Relaxed structures from a DFT study of these cases:
- C on N's site with added H near the interface of pseudomorphic Al0.25Ga0.75N on GaN(0001)
- C on N's site near the interface of pseudomorphic Al0.25Ga0.75N on GaN(0001)

They can include metastable forms and reference structures, such as a clean host or a free molecule. Learned potentials proposed many of the starting structures, and made any amorphous part.

A periodic cell (Al20CGa140N159, charge +1), relaxed in r2SCAN:
320
Lattice="12.7344 0 0 0 11.0283 0 0 0 25.7721" pbc="T T T"
N 3.18 1.838 0.669
N 6.363 1.84 0.715
N 9.547 1.838 0.669
N 12.731 1.84 0.715
N 1.587 4.594 0.715
N 4.773 4.594 0.714
N 7.953 4.594 0.715
N 11.141 4.594 0.716
N 3.18 7.355 0.715
N 6.363 7.353 0.67
N 9.547 7.354 0.715
N 12.73 7.353 0.67
N 1.59 10.109 0.714
N 4.769 10.109 0.714
N 7.956 10.109 0.714
N 11.137 10.109 0.715
Ga 1.593 0.922 1.339
Ga 4.766 0.922 1.339
Ga 7.96 0.922 1.339
Ga 11.133 0.922 1.339
Ga 3.18 3.67 1.338
Ga 9.546 3.67 1.339
Ga 1.583 6.436 1.338
Ga 4.777 6.436 1.338
Ga 7.95 6.436 1.339
Ga 11.143 6.436 1.339
Ga 6.363 9.184 1.339
Ga 12.73 9.184 1.339
Ga 6.363 3.676 1.35
Ga 12.731 3.676 1.35
Ga 3.18 9.191 1.351
Ga 9.547 9.19 1.35
N 1.591 0.918 3.296
N 4.77 0.918 3.296
N 7.957 0.918 3.296
N 11.138 0.918 3.296
N 3.18 3.672 3.296
N 6.364 3.674 3.303
N 9.548 3.672 3.296
N 12.732 3.674 3.303
N 1.587 6.432 3.296
N 4.774 6.432 3.296
N 7.954 6.433 3.296
N 11.142 6.432 3.296
N 3.18 9.188 3.304
N 6.364 9.186 3.295
N 9.548 9.188 3.302
N 12.732 9.186 3.296
Ga 3.181 1.836 3.935
Ga 6.364 1.835 3.931
Ga 9.548 1.836 3.935
Ga 12.731 1.835 3.932
Ga 1.59 4.593 3.932
Ga 4.772 4.593 3.932
Ga 7.957 4.593 3.932
Ga 11.139 4.593 3.932
Ga 3.181 7.348 3.932
Ga 6.364 7.35 3.935
Ga 9.548 7.349 3.932
Ga 12.732 7.349 3.935
Ga 1.588 10.107 3.932
Ga 4.774 10.107 3.932
Ga 7.955 10.107 3.931
Ga 11.14 10.107 3.931
N 3.182 1.835 5.892
N 6.365 1.835 5.889
N 9.549 1.835 5.89
N 12.733 1.835 5.889
N 1.59 4.591 5.89
N 4.773 4.592 5.89
N 7.957 4.592 5.888
N 11.141 4.592 5.889
N 3.181 7.347 5.889
N 6.365 7.348 5.89
N 9.549 7.348 5.888
N 12.733 7.348 5.891
N 1.589 10.106 5.889
N 4.774 10.106 5.889
N 7.957 10.106 5.887
N 11.141 10.106 5.888
Ga 1.589 0.914 6.523
Ga 4.774 0.914 6.523
Ga 7.957 0.914 6.523
Ga 11.14 0.914 6.523
Ga 3.182 3.673 6.524
Ga 6.365 3.673 6.523
Ga 9.549 3.673 6.524
Ga 12.732 3.672 6.524
Ga 1.59 6.429 6.525
Ga 4.773 6.429 6.525
Ga 7.958 6.429 6.524
Ga 11.14 6.429 6.525
Ga 3.181 9.186 6.523
Ga 6.366 9.186 6.523
Ga 9.549 9.186 6.523
Ga 12.732 9.186 6.524
N 1.59 0.913 8.482
N 4.774 0.913 8.481
N 7.958 0.913 8.478
N 11.141 0.913 8.479
N -0.001 3.671 8.484
N 3.182 3.67 8.483
N 6.365 3.672 8.483
N 9.549 3.672 8.48
N 1.591 6.426 8.482
N 4.773 6.426 8.482
N 7.958 6.427 8.479
N 11.141 6.427 8.48
N 3.182 9.183 8.481
N 6.366 9.184 8.478
N 9.549 9.184 8.48
N 12.732 9.184 8.479
Ga 3.182 1.83 9.11
Ga 6.369 1.831 9.112
Ga 9.55 1.833 9.113
Ga 12.731 1.831 9.114
Ga 1.591 4.589 9.117
Ga 4.773 4.589 9.117
Ga 7.96 4.591 9.117
Ga 11.139 4.591 9.118
Ga 3.182 7.344 9.119
Ga 6.367 7.345 9.115
Ga 9.55 7.345 9.116
Ga 12.732 7.346 9.115
Ga 1.588 10.101 9.113
Ga 4.776 10.1 9.112
Ga 7.958 10.103 9.115
Ga 11.142 10.103 9.115
N 3.183 1.829 11.073
N 6.369 1.831 11.07
N 9.55 1.833 11.065
N 12.732 1.831 11.072
N 1.594 4.588 11.08
N 4.77 4.588 11.079
N 7.959 4.59 11.073
N 11.14 4.59 11.074
N -0.001 7.344 11.068
N 3.182 7.342 11.075
N 6.365 7.343 11.067
N 9.55 7.343 11.071
N 1.588 10.1 11.07
N 4.777 10.099 11.068
N 7.956 10.104 11.07
N 11.143 10.104 11.07
Ga 1.585 0.907 11.697
Ga 4.782 0.906 11.694
Ga 7.963 0.912 11.709
Ga 11.137 0.912 11.71
Ga 3.183 3.665 11.707
Ga 6.368 3.67 11.704
Ga 9.55 3.668 11.713
Ga 12.731 3.67 11.705
Ga 1.589 6.429 11.717
Ga 4.775 6.429 11.716
Ga 7.957 6.428 11.713
Ga 11.142 6.428 11.713
Ga 3.182 9.182 11.701
Ga 6.369 9.179 11.709
Ga 9.55 9.183 11.7
Ga 12.73 9.18 11.711
N 3.181 9.185 13.65
N 9.549 9.183 13.645
N 1.61 0.922 13.66
N 4.759 0.919 13.654
N 7.992 0.93 13.666
N 11.108 0.929 13.668
N 3.182 3.625 13.686
N 9.549 3.635 13.671
N -0.001 3.67 13.654
N 6.363 3.671 13.652
N 1.56 6.443 13.675
N 4.803 6.444 13.674
N 7.927 6.444 13.671
N 11.17 6.444 13.671
N 6.37 9.144 13.667
N 12.728 9.145 13.668
Al 3.189 1.796 14.229
Ga 6.376 1.832 14.287
Al 9.55 1.833 14.274
Ga 12.725 1.832 14.291
Ga 1.587 4.589 14.304
Ga 4.776 4.591 14.305
Ga 7.959 4.59 14.291
Ga 11.139 4.59 14.292
Ga 3.181 7.347 14.295
Al 6.368 7.344 14.277
Ga 9.548 7.347 14.289
Al 12.729 7.344 14.277
Ga 1.583 10.094 14.293
Ga 4.781 10.092 14.288
Ga 7.96 10.103 14.286
Ga 11.138 10.102 14.288
N 9.547 1.839 16.166
C 3.175 1.853 16.247
N 6.4 1.875 16.242
N 12.693 1.874 16.245
N 7.928 4.578 16.245
N 11.166 4.578 16.246
N 3.18 7.396 16.248
N 6.372 7.354 16.169
N 9.547 7.386 16.245
N 12.721 7.353 16.169
N 1.599 10.075 16.246
N 4.759 10.076 16.243
N 7.992 10.091 16.243
N 11.101 10.09 16.244
N 1.546 4.605 16.255
N 4.813 4.606 16.255
Ga 1.56 0.922 16.83
Ga 4.805 0.92 16.82
Ga 7.977 0.92 16.85
Al 6.365 3.681 16.845
Ga 9.547 3.667 16.85
Al 12.728 3.679 16.847
Al 3.178 9.201 16.842
Ga 6.377 9.178 16.849
Al 9.547 9.186 16.846
Ga 11.118 0.919 16.851
Ga 3.18 3.691 16.871
Ga 7.952 6.435 16.851
Ga 11.142 6.434 16.851
Ga 1.576 6.453 16.855
Ga 4.783 6.453 16.855
Ga 12.717 9.177 16.85
N 6.361 3.683 18.739
N 12.728 3.682 18.741
N 3.177 9.198 18.737
N 9.544 9.193 18.738
N 1.606 0.941 18.816
N 4.744 0.943 18.807
N 7.988 0.941 18.808
N 11.099 0.94 18.809
N 9.545 3.641 18.808
N 3.177 3.672 18.843
N 1.55 6.466 18.812
N 4.806 6.466 18.811
N 7.921 6.456 18.808
N 11.169 6.456 18.808
N 6.365 9.157 18.807
N 12.724 9.156 18.808
Al 9.544 1.843 19.414
Al 3.175 1.851 19.386
Ga 6.369 1.855 19.409
Ga 12.719 1.852 19.413
Ga 1.573 4.609 19.421
Ga 4.782 4.609 19.42
Ga 7.95 4.597 19.413
Ga 11.14 4.597 19.413
Ga 3.178 7.365 19.413
Al 6.365 7.358 19.413
Ga 9.545 7.362 19.413
Al 12.725 7.358 19.414
Ga 1.588 10.104 19.408
Ga 4.765 10.105 19.405
Ga 7.961 10.11 19.413
Ga 11.128 10.11 19.414
N 3.178 1.843 21.289
N 9.545 1.842 21.303
N 6.363 7.358 21.303
N 12.728 7.357 21.303
N 6.361 1.88 21.369
N 12.728 1.88 21.372
N 1.55 4.584 21.378
N 4.806 4.585 21.377
N 7.921 4.58 21.37
N 11.169 4.58 21.371
N 3.178 7.396 21.371
N 9.545 7.394 21.371
N 1.618 10.096 21.368
N 4.737 10.097 21.366
N 7.987 10.095 21.371
N 11.103 10.094 21.372
Ga 1.593 0.929 21.97
Ga 4.762 0.929 21.97
Ga 7.96 0.925 21.974
Ga 11.129 0.925 21.975
Ga 3.178 3.674 21.969
Al 6.364 3.682 21.976
Ga 9.545 3.673 21.976
Al 12.726 3.682 21.977
Ga 1.579 6.445 21.977
Ga 4.777 6.445 21.977
Ga 7.948 6.441 21.976
Ga 11.142 6.441 21.976
Al 3.178 9.195 21.972
Ga 6.364 9.188 21.973
Al 9.545 9.192 21.976
Ga 12.726 9.187 21.974
N 1.622 0.942 23.928
N 4.735 0.942 23.928
N 7.988 0.942 23.931
N 11.103 0.941 23.932
N 3.178 3.638 23.928
N 9.546 3.638 23.932
N 6.362 3.678 23.869
N 12.729 3.678 23.87
N 1.553 6.456 23.934
N 4.805 6.456 23.933
N 7.919 6.455 23.932
N 11.172 6.455 23.933
N 3.179 9.194 23.866
N 6.361 9.153 23.93
N 9.545 9.192 23.869
N 12.73 9.153 23.931
Al 3.179 1.84 24.541
Ga 6.362 1.844 24.534
Al 9.546 1.84 24.542
Ga 12.73 1.844 24.534
Ga 1.583 4.595 24.532
Ga 4.774 4.595 24.532
Ga 7.951 4.595 24.534
Ga 11.141 4.595 24.535
Ga 3.179 7.359 24.534
Al 6.362 7.354 24.542
Ga 9.546 7.358 24.534
Al 12.729 7.354 24.543
Ga 1.591 10.11 24.533
Ga 4.767 10.11 24.533
Ga 7.958 10.109 24.533
Ga 11.134 10.109 24.534

A periodic cell (Al20CGa140N159, charge +2, net moment 1 μB), relaxed in r2SCAN:
320
Lattice="12.7344 0 0 0 11.0283 0 0 0 25.7721" pbc="T T T"
N 3.173 1.833 0.676
N 6.356 1.836 0.718
N 9.539 1.833 0.675
N 12.725 1.835 0.722
N 1.581 4.588 0.723
N 4.767 4.588 0.718
N 7.946 4.589 0.716
N 11.135 4.588 0.722
N 3.175 7.349 0.719
N 6.357 7.348 0.67
N 9.54 7.349 0.719
N 12.725 7.346 0.678
N 1.584 10.104 0.722
N 4.764 10.105 0.72
N 7.95 10.104 0.718
N 11.131 10.103 0.724
Ga 1.588 0.918 1.344
Ga 4.761 0.918 1.343
Ga 7.954 0.917 1.34
Ga 11.128 0.918 1.342
Ga 3.175 3.665 1.344
Ga 9.54 3.666 1.339
Ga 1.578 6.431 1.341
Ga 4.772 6.432 1.339
Ga 7.944 6.432 1.339
Ga 11.138 6.432 1.342
Ga 6.358 9.179 1.339
Ga 12.726 9.18 1.343
Ga 6.358 3.672 1.352
Ga 12.725 3.671 1.356
Ga 3.175 9.186 1.353
Ga 9.54 9.185 1.352
N 1.596 0.922 3.305
N 4.774 0.923 3.302
N 7.963 0.921 3.297
N 11.143 0.922 3.301
N 0.001 3.677 3.31
N 3.185 3.675 3.302
N 6.369 3.678 3.304
N 9.552 3.676 3.295
N 1.59 6.436 3.298
N 4.779 6.436 3.295
N 7.959 6.436 3.295
N 11.145 6.436 3.298
N 0.002 9.19 3.302
N 3.184 9.193 3.308
N 6.369 9.19 3.296
N 9.552 9.191 3.304
Ga 0.003 1.839 3.932
Ga 3.186 1.84 3.935
Ga 6.372 1.84 3.925
Ga 9.553 1.842 3.928
Ga 1.595 4.599 3.927
Ga 4.779 4.599 3.925
Ga 7.964 4.599 3.925
Ga 11.142 4.599 3.926
Ga 0.001 7.353 3.93
Ga 3.186 7.352 3.923
Ga 6.371 7.354 3.928
Ga 9.553 7.354 3.928
Ga 1.593 10.112 3.931
Ga 4.78 10.111 3.924
Ga 7.962 10.111 3.926
Ga 11.144 10.111 3.925
N 0.015 1.845 5.901
N 3.197 1.847 5.904
N 6.385 1.845 5.886
N 9.566 1.848 5.886
N 1.604 4.607 5.89
N 4.79 4.606 5.886
N 7.976 4.604 5.884
N 11.152 4.606 5.887
N 0.01 7.36 5.89
N 3.195 7.359 5.883
N 6.382 7.36 5.885
N 9.564 7.36 5.888
N 1.602 10.12 5.901
N 4.791 10.116 5.886
N 7.974 10.117 5.885
N 11.153 10.116 5.887
Ga 1.606 0.928 6.518
Ga 4.799 0.924 6.504
Ga 7.979 0.925 6.509
Ga 11.15 0.923 6.508
Ga 0.009 3.692 6.504
Ga 3.198 3.695 6.505
Ga 6.386 3.687 6.503
Ga 9.565 3.685 6.515
Ga 1.603 6.447 6.513
Ga 4.79 6.447 6.507
Ga 7.974 6.441 6.513
Ga 11.153 6.442 6.518
Ga 0.005 9.195 6.509
Ga 3.201 9.194 6.502
Ga 6.387 9.197 6.508
Ga 9.564 9.197 6.516
N 1.62 0.936 8.525
N 4.814 0.928 8.476
N 7.995 0.928 8.47
N 11.161 0.926 8.474
N 0.016 3.7 8.472
N 3.208 3.707 8.477
N 6.398 3.694 8.464
N 9.577 3.687 8.479
N 7.984 6.447 8.473
N 11.163 6.447 8.482
N 1.609 6.455 8.477
N 4.798 6.458 8.467
N 0.012 9.2 8.476
N 3.21 9.197 8.469
N 6.396 9.203 8.469
N 9.577 9.203 8.482
Ga 3.249 1.876 9.048
Ga 6.417 1.858 9.08
Ga 9.577 1.853 9.108
Ga 12.724 1.872 9.059
Ga 1.604 4.623 9.091
Ga 4.818 4.626 9.08
Ga 7.99 4.613 9.101
Ga 11.157 4.615 9.112
Ga 0.014 7.365 9.111
Ga 3.207 7.36 9.104
Ga 6.397 7.367 9.096
Ga 9.572 7.365 9.109
Ga 1.612 10.084 9.058
Ga 4.806 10.109 9.088
Ga 7.985 10.122 9.102
Ga 11.162 10.122 9.116
N 6.433 1.863 11.037
N 4.826 4.635 11.037
N 4.807 10.106 11.05
N 0.023 1.864 11.069
N 3.253 1.879 11.09
N 9.605 1.853 11.07
N 1.603 4.629 11.054
N 8.001 4.613 11.063
N 11.175 4.612 11.077
N 0.022 7.386 11.075
N 3.205 7.374 11.071
N 6.403 7.37 11.054
N 9.579 7.367 11.071
N 1.619 10.116 11.069
N 7.991 10.126 11.065
N 11.179 10.133 11.084
Ga 1.637 0.945 11.285
Ga 4.879 0.906 11.628
Ga 3.221 3.772 11.63
Ga 8.015 0.933 11.692
Ga 11.176 0.929 11.733
Ga 0.027 3.703 11.709
Ga 6.409 3.7 11.672
Ga 9.583 3.69 11.708
Ga 7.988 6.449 11.701
Ga 1.608 6.468 11.704
Ga 4.812 6.469 11.688
Ga 11.167 6.453 11.708
Ga 0.018 9.212 11.734
Ga 3.217 9.206 11.703
Ga 6.409 9.196 11.695
Ga 9.579 9.203 11.698
N 4.891 0.931 13.579
N 6.399 3.695 13.627
N 3.246 3.77 13.581
N 9.585 9.203 13.649
N 8.06 0.941 13.655
N 11.204 0.956 13.7
N 9.583 3.649 13.672
N 0.04 3.665 13.659
N 1.574 6.478 13.668
N 4.829 6.503 13.653
N 7.948 6.463 13.665
N 11.198 6.466 13.67
N 0.055 9.214 13.701
N 3.188 9.236 13.655
N 6.395 9.169 13.659
Al 3.462 1.999 13.971
Al 9.598 1.85 14.283
Ga 6.463 1.857 14.255
Ga 1.609 4.622 14.266
Ga 7.99 4.61 14.282
Ga 11.162 4.61 14.296
Ga 4.835 4.664 14.256
Al 0.013 7.373 14.285
Ga 3.196 7.372 14.286
Al 6.394 7.372 14.267
Ga 9.567 7.361 14.29
Ga 4.806 10.116 14.26
Ga 7.987 10.116 14.282
Ga 11.163 10.121 14.32
Ga 0.019 1.891 14.441
Ga 1.639 10.097 14.439
N 1.939 1.119 14.459
C 2.735 1.577 15.764
N 9.495 1.827 16.171
N 6.309 1.857 16.209
N 4.767 4.545 16.21
N 1.507 4.558 16.22
N 7.896 4.561 16.235
N 11.141 4.563 16.248
N 6.344 7.333 16.16
N 12.697 7.317 16.173
N 3.162 7.363 16.241
N 9.525 7.373 16.244
N 4.701 10.053 16.215
N 7.958 10.08 16.238
N 11.073 10.072 16.267
N 12.609 1.861 16.356
N 1.549 9.989 16.355
Ga 4.779 0.838 16.811
Ga 3.12 3.73 16.816
Al 6.337 3.659 16.836
Ga 7.928 0.903 16.856
Ga 11.038 0.893 16.907
Ga 9.517 3.656 16.861
Al 12.675 3.665 16.894
Ga 1.552 6.435 16.861
Ga 4.761 6.427 16.853
Ga 7.932 6.418 16.855
Ga 11.111 6.414 16.865
Al 3.145 9.147 16.889
Ga 12.658 9.118 16.907
Ga 6.353 9.155 16.852
Al 9.514 9.169 16.859
Ga 1.409 0.814 16.987
N 4.673 0.924 18.741
N 3.14 3.589 18.744
N 6.33 3.655 18.718
N 9.508 9.171 18.744
N 7.939 0.921 18.802
N 11.048 0.91 18.847
N 9.513 3.618 18.81
N 12.693 3.661 18.768
N 1.527 6.427 18.807
N 4.775 6.422 18.797
N 7.891 6.434 18.803
N 11.138 6.431 18.814
N 6.326 9.135 18.798
N 12.681 9.117 18.847
N 3.151 9.16 18.763
N 1.554 0.898 18.882
Al 3.127 1.806 19.415
Ga 6.319 1.831 19.405
Al 9.497 1.822 19.436
Ga 1.544 4.569 19.425
Ga 4.75 4.562 19.404
Ga 7.917 4.575 19.418
Ga 11.102 4.578 19.439
Ga 3.154 7.327 19.434
Al 6.334 7.331 19.416
Ga 9.514 7.341 19.427
Al 12.695 7.319 19.44
Ga 4.73 10.081 19.42
Ga 7.926 10.087 19.424
Ga 12.664 1.831 19.461
Ga 1.552 10.054 19.46
Ga 11.087 10.078 19.452
N 3.153 1.821 21.292
N 9.51 1.824 21.314
N 6.335 7.337 21.297
N 12.707 7.327 21.318
N 6.325 1.857 21.352
N 12.695 1.861 21.398
N 1.536 4.554 21.369
N 4.772 4.554 21.352
N 7.891 4.56 21.367
N 11.142 4.56 21.384
N 3.156 7.369 21.377
N 9.52 7.374 21.376
N 1.593 10.065 21.397
N 4.712 10.081 21.364
N 7.959 10.075 21.372
N 11.077 10.071 21.394
Ga 1.566 0.905 21.989
Ga 4.735 0.909 21.986
Ga 7.927 0.907 21.984
Ga 11.095 0.906 22
Ga 3.156 3.648 21.987
Al 6.334 3.658 21.974
Ga 9.516 3.654 21.991
Al 12.703 3.663 21.993
Ga 1.56 6.417 21.993
Ga 4.755 6.416 21.981
Ga 7.921 6.421 21.983
Ga 11.117 6.42 21.995
Al 3.158 9.171 21.99
Ga 6.337 9.167 21.982
Al 9.517 9.173 21.992
Ga 12.701 9.159 22
N 1.607 0.928 23.938
N 4.718 0.928 23.933
N 7.968 0.929 23.933
N 11.084 0.928 23.946
N 3.163 3.623 23.934
N 9.528 3.626 23.939
N 6.344 3.663 23.862
N 12.715 3.668 23.878
N 1.538 6.44 23.94
N 4.791 6.438 23.93
N 7.902 6.441 23.932
N 11.156 6.443 23.942
N 6.344 9.139 23.932
N 12.713 9.137 23.947
N 3.166 9.178 23.875
N 9.527 9.179 23.878
Ga 6.345 1.833 24.541
Ga 12.714 1.833 24.544
Ga 1.569 4.581 24.547
Ga 4.76 4.58 24.54
Ga 7.932 4.582 24.538
Ga 11.126 4.583 24.545
Ga 3.167 7.344 24.542
Al 6.348 7.341 24.546
Ga 9.529 7.346 24.543
Ga 1.577 10.096 24.543
Ga 4.752 10.097 24.543
Ga 7.94 10.097 24.541
Ga 11.117 10.095 24.547
Al 3.163 1.827 24.552
Al 9.527 1.828 24.552
Al 12.715 7.34 24.555

A periodic cell (Al20CGa140N159, charge +4, net moment 1 μB), relaxed in r2SCAN:
320
Lattice="12.7344 0 0 0 11.0283 0 0 0 25.7721" pbc="T T T"
N 3.178 1.835 0.679
N 6.36 1.837 0.721
N 9.545 1.834 0.678
N 12.73 1.836 0.724
N 1.585 4.59 0.724
N 4.77 4.59 0.72
N 7.95 4.591 0.719
N 11.139 4.59 0.723
N 6.361 7.349 0.674
N 12.729 7.349 0.68
N 3.178 7.351 0.723
N 9.544 7.35 0.72
N 1.588 10.106 0.723
N 4.767 10.106 0.722
N 7.954 10.105 0.721
N 11.135 10.105 0.724
Ga 1.594 0.919 1.348
Ga 4.766 0.919 1.346
Ga 7.961 0.919 1.343
Ga 11.135 0.919 1.345
Ga 3.181 3.666 1.347
Ga 9.547 3.667 1.342
Ga 1.583 6.433 1.344
Ga 4.778 6.433 1.342
Ga 7.951 6.433 1.342
Ga 11.144 6.433 1.343
Ga 6.364 9.181 1.343
Ga 12.732 9.181 1.346
Ga 6.364 3.673 1.354
Ga 12.732 3.672 1.358
Ga 3.18 9.188 1.357
Ga 9.548 9.186 1.354
N 1.596 0.922 3.305
N 4.773 0.923 3.302
N 7.963 0.922 3.296
N 11.144 0.922 3.301
N 0.001 3.676 3.31
N 3.185 3.674 3.303
N 6.369 3.678 3.304
N 9.552 3.676 3.295
N 1.59 6.435 3.298
N 4.778 6.436 3.296
N 7.959 6.436 3.295
N 11.145 6.436 3.297
N 0.002 9.191 3.302
N 3.183 9.193 3.308
N 6.368 9.19 3.296
N 9.552 9.191 3.303
Ga 0 1.839 3.938
Ga 3.183 1.84 3.942
Ga 6.368 1.84 3.93
Ga 9.55 1.842 3.933
Ga 1.591 4.599 3.933
Ga 4.775 4.599 3.931
Ga 7.961 4.599 3.929
Ga 11.139 4.599 3.931
Ga 3.182 7.353 3.929
Ga 6.367 7.354 3.933
Ga 9.549 7.354 3.933
Ga 12.732 7.354 3.935
Ga 1.589 10.113 3.938
Ga 4.777 10.112 3.931
Ga 7.958 10.111 3.93
Ga 11.141 10.112 3.931
N 0.013 1.842 5.901
N 3.194 1.845 5.906
N 6.381 1.843 5.886
N 9.563 1.846 5.885
N 1.601 4.605 5.89
N 4.786 4.604 5.886
N 7.973 4.602 5.882
N 11.15 4.603 5.885
N 0.007 7.358 5.889
N 3.192 7.357 5.883
N 6.379 7.358 5.884
N 9.561 7.358 5.886
N 1.599 10.119 5.902
N 4.787 10.114 5.888
N 7.971 10.114 5.883
N 11.15 10.114 5.886
Ga 1.604 0.926 6.526
Ga 4.797 0.922 6.51
Ga 7.977 0.922 6.511
Ga 11.148 0.921 6.511
Ga 0.007 3.69 6.509
Ga 3.197 3.692 6.511
Ga 6.385 3.685 6.507
Ga 9.563 3.683 6.518
Ga 1.601 6.445 6.516
Ga 4.788 6.445 6.511
Ga 7.972 6.439 6.516
Ga 11.151 6.439 6.521
Ga 0.003 9.193 6.513
Ga 3.199 9.192 6.507
Ga 6.385 9.195 6.512
Ga 9.561 9.194 6.519
N 1.616 0.933 8.53
N 4.808 0.925 8.479
N 7.988 0.924 8.467
N 11.155 0.922 8.473
N 0.011 3.695 8.472
N 3.204 3.704 8.481
N 6.393 3.691 8.463
N 9.57 3.684 8.476
N 7.977 6.443 8.472
N 11.156 6.442 8.479
N 1.604 6.451 8.475
N 4.793 6.456 8.467
N 0.006 9.196 8.475
N 3.203 9.193 8.471
N 6.389 9.2 8.468
N 9.568 9.198 8.478
Ga 9.568 1.85 9.102
Ga 3.243 1.873 9.053
Ga 6.412 1.857 9.078
Ga 12.717 1.867 9.06
Ga 1.597 4.619 9.089
Ga 4.814 4.625 9.079
Ga 7.984 4.61 9.101
Ga 11.15 4.611 9.11
Ga 0.007 7.358 9.107
Ga 3.2 7.356 9.104
Ga 6.391 7.364 9.096
Ga 9.564 7.361 9.107
Ga 1.605 10.08 9.06
Ga 4.8 10.104 9.086
Ga 7.978 10.118 9.101
Ga 11.152 10.116 9.109
N 6.427 1.862 11.034
N 4.823 4.635 11.036
N 4.796 10.1 11.049
N 9.592 1.849 11.063
N 0.012 1.855 11.072
N 3.247 1.876 11.105
N 1.593 4.624 11.053
N 7.994 4.609 11.063
N 11.167 4.603 11.075
N 0.012 7.373 11.069
N 3.196 7.369 11.072
N 6.396 7.367 11.054
N 9.57 7.36 11.067
N 1.605 10.11 11.073
N 7.979 10.122 11.063
N 11.162 10.123 11.074
Ga 1.628 0.94 11.289
Ga 4.88 0.898 11.614
Ga 3.216 3.779 11.616
Ga 8.005 0.927 11.685
Ga 11.156 0.918 11.71
Ga 0.018 3.695 11.698
Ga 6.404 3.697 11.67
Ga 9.574 3.684 11.702
Ga 7.98 6.444 11.698
Ga 11.155 6.443 11.7
Ga 1.598 6.462 11.7
Ga 4.806 6.469 11.684
Ga 3.206 9.201 11.694
Ga 6.4 9.192 11.692
Ga 9.565 9.194 11.692
Ga 12.732 9.198 11.711
N 4.896 0.925 13.573
N 6.392 3.693 13.63
N 3.247 3.783 13.576
N 9.56 9.189 13.645
N 8.042 0.934 13.651
N 11.148 0.929 13.679
N 0.038 3.647 13.658
N 9.574 3.64 13.668
N 11.18 6.446 13.663
N 1.564 6.466 13.67
N 4.823 6.507 13.652
N 7.938 6.458 13.662
N 0.002 9.17 13.68
N 3.17 9.239 13.654
N 6.378 9.17 13.66
Al 3.481 2.012 13.9
Ga 6.459 1.856 14.249
Ga 4.837 4.671 14.25
N 1.919 1.104 14.345
Al 9.565 1.844 14.274
Ga 1.61 4.61 14.26
Ga 7.986 4.609 14.28
Ga 11.147 4.603 14.293
Al 12.723 7.34 14.276
Ga 3.191 7.361 14.282
Al 6.39 7.374 14.26
Ga 9.555 7.351 14.287
Ga 4.795 10.121 14.254
Ga 7.972 10.111 14.277
Ga 11.129 10.101 14.313
Ga 12.626 1.888 14.417
Ga 1.57 9.983 14.415
C 2.534 1.457 15.51
N 9.508 1.832 16.165
N 6.345 1.874 16.213
N 1.533 4.541 16.222
N 4.801 4.576 16.214
N 7.91 4.568 16.235
N 11.154 4.56 16.245
N 6.356 7.346 16.157
N 12.694 7.31 16.167
N 3.167 7.371 16.241
N 9.53 7.373 16.242
N 4.694 10.083 16.218
N 7.961 10.086 16.238
N 12.599 1.857 16.329
N 1.535 9.974 16.327
N 11.07 10.07 16.261
Ga 4.969 0.787 16.913
Ga 7.969 0.905 16.863
Ga 11.036 0.887 16.909
Al 6.362 3.675 16.85
Ga 9.528 3.66 16.862
Al 12.684 3.661 16.893
Ga 3.172 3.927 16.918
Ga 7.943 6.422 16.858
Ga 11.109 6.408 16.867
Ga 1.546 6.454 16.861
Ga 4.783 6.467 16.86
Ga 12.643 9.108 16.909
Al 3.143 9.157 16.888
Ga 6.37 9.151 16.857
Al 9.514 9.166 16.86
Ga 1.384 0.796 16.961
N 6.343 3.663 18.73
N 9.514 9.175 18.744
N 1.576 0.909 18.846
N 4.704 0.928 18.778
N 7.954 0.927 18.807
N 11.062 0.913 18.844
N 3.16 3.615 18.78
N 9.524 3.621 18.81
N 12.707 3.662 18.763
N 1.534 6.431 18.805
N 4.784 6.434 18.803
N 7.899 6.44 18.805
N 11.145 6.433 18.814
N 6.332 9.143 18.8
N 12.689 9.123 18.843
N 3.156 9.169 18.759
Al 3.141 1.815 19.414
Al 9.513 1.828 19.442
Ga 6.353 1.85 19.439
Ga 1.538 4.582 19.447
Ga 4.783 4.583 19.439
Ga 7.936 4.585 19.426
Ga 11.111 4.581 19.44
Ga 3.159 7.334 19.438
Al 6.347 7.339 19.424
Ga 9.523 7.345 19.431
Al 12.699 7.325 19.442
Ga 4.737 10.07 19.444
Ga 7.937 10.092 19.432
Ga 12.677 1.834 19.458
Ga 1.559 10.062 19.457
Ga 11.093 10.082 19.454
N 3.161 1.827 21.288
N 9.521 1.828 21.318
N 6.343 7.343 21.303
N 12.715 7.332 21.318
N 6.339 1.865 21.373
N 12.707 1.863 21.393
N 1.542 4.561 21.38
N 4.785 4.563 21.372
N 7.902 4.565 21.373
N 11.152 4.563 21.384
N 3.163 7.375 21.379
N 9.528 7.378 21.379
N 1.6 10.074 21.392
N 4.719 10.083 21.377
N 7.966 10.08 21.376
N 11.084 10.076 21.395
Ga 1.575 0.91 21.991
Ga 4.743 0.914 21.991
Ga 7.941 0.909 21.993
Ga 11.107 0.909 21.999
Ga 3.164 3.653 21.992
Al 6.348 3.667 21.989
Ga 9.526 3.659 21.994
Al 12.71 3.665 21.997
Ga 1.565 6.425 21.998
Ga 4.763 6.428 21.991
Ga 7.931 6.427 21.987
Ga 11.125 6.424 21.995
Al 3.161 9.176 21.995
Ga 6.347 9.171 21.991
Al 9.525 9.176 21.994
Ga 12.708 9.165 21.999
N 1.612 0.932 23.939
N 4.723 0.932 23.937
N 7.974 0.932 23.941
N 11.091 0.931 23.947
N 3.169 3.627 23.938
N 9.534 3.63 23.942
N 6.351 3.668 23.875
N 12.72 3.67 23.882
N 1.543 6.444 23.945
N 4.795 6.444 23.938
N 7.907 6.445 23.937
N 11.161 6.446 23.943
N 6.349 9.143 23.938
N 12.718 9.142 23.947
N 3.169 9.182 23.88
N 9.532 9.182 23.881
Ga 6.35 1.836 24.543
Ga 12.719 1.835 24.544
Ga 1.574 4.585 24.546
Ga 4.764 4.585 24.542
Ga 7.939 4.587 24.541
Ga 11.131 4.586 24.544
Ga 3.17 7.349 24.544
Al 6.353 7.345 24.549
Ga 9.534 7.349 24.542
Ga 1.58 10.1 24.543
Ga 4.756 10.101 24.543
Ga 7.946 10.1 24.543
Ga 11.122 10.099 24.545
Al 3.168 1.831 24.554
Al 9.534 1.832 24.552
Al 12.719 7.344 24.554
